Computed values

r²SCAN+D4 run on YSbSe (P4/nmm, No. 129), (201) surface plane finished: surface energy = 0.7 J/m²
r2SCAN run on Ba3Ru2P4 (C2/m) finished: density = 5.07 g/cm³, energy above competing phases = 260 meV/atom, cohesive energy = 4.47 eV/atom, states at Fermi level = 0.55 per eV per atom
r²SCAN+rVV10 run on Ag3GaSnO5 (P-1, No. 2) finished: formation energy = -1.2 eV per atom
r2SCAN run on MoRu3 (P-6m2, No. 187), (20-21) surface plane finished: surface energy = 3.0 J/m²
r2SCAN run on Ti3ZnC2 (P63/mmc, No. 194) finished: density = 5.14 g/cm³, energy above competing phases = 31 meV/atom, cohesive energy = 5.90 eV/atom, states at Fermi level = 0.33 per eV per atom
r2SCAN run on V6MnSn (Pm-3, No. 200) finished: density = 7.06 g/cm³, energy above competing phases = 74 meV/atom, cohesive energy = 4.37 eV/atom, states at Fermi level = 0.83 per eV per atom
r²SCAN+rVV10 run on Zn2MnWS6 (P1, No. 1) finished: largest atomic moment = 3.04 μB, magnetisation = 0.00 T, size of the spin polarisation at Fermi level = 0.00 %, lead of parallel spins over the best other order = -36 meV per magnetic atom
r2SCAN run on Nb6C (P21/m) finished: net magnetic moment = 0.0 μB per atom
r2SCAN run on TaWC2 (R-3m, No. 166) finished: net magnetic moment = 0.0 μB per atom
r²SCAN+rVV10 run on HfO(NO3)2 (Pnma) finished: density = 4.23 g/cm³, energy above competing phases = 20 meV/atom, cohesive energy = 4.93 eV/atom
r2SCAN run on Ti8Si (Pca21, No. 29) finished: formation energy = -0.2 eV per atom
r2SCAN run on Sr3La2As4 (C2/m) finished: volume = 36 Å³ per atom
r2SCAN run on Mn2VS4 (P-1, No. 2) finished: net magnetic moment = 0.0 μB per atom
r2SCAN run on BaNiAlSi2 (P-6m2, No. 187) finished: formation energy = -0.5 eV per atom
r2SCAN run on Ni3Pd11Sb2 (Pmmn) finished: shear modulus = 48 GPa, Young's modulus = 133 GPa
r²SCAN+rVV10 run on InGeTe (R-3m, No. 166) finished: density = 5.61 g/cm³, energy above competing phases = 38 meV/atom, cohesive energy = 3.32 eV/atom, states at Fermi level = 0.01 per eV per atom